A rhenium atom occupying a magnesium lattice site in ordered Mg<sub>0.25</sub>Zn<sub>0.75</sub>Se (P-43m) (ordered phase of the alloy) was studied in r²SCAN with HSE06 band edges, where its zero phonon line (electron capture at charge +2) equals 1.85 eV, its relaxation energy (electron capture at charge +2) equals 0.21 eV, its mean phonon energy (electron capture at charge +2) equals 23 meV, its lower bound on the Huang Rhys factor (electron capture at charge +2) equals 9.5, its classical barrier to nonradiative capture (electron capture at charge +2) equals 3.13 eV and its emission width at 300 K (electron capture at charge +2) equals 0.26 eV.
An iridium atom occupying a niobium lattice site in ferroelectric LiNbO<sub>3</sub> (R3c) was studied in r²SCAN with HSE06 band edges, where its zero phonon line (electron capture at charge +1) equals 2.56 eV, its relaxation energy (electron capture at charge +1) equals 0.75 eV, its mean phonon energy (electron capture at charge +1) equals 80 meV, its lower bound on the Huang Rhys factor (electron capture at charge +1) equals 9.5, its classical barrier to nonradiative capture (electron capture at charge +1) equals 1.08 eV and its emission width at 300 K (electron capture at charge +1) equals 0.60 eV.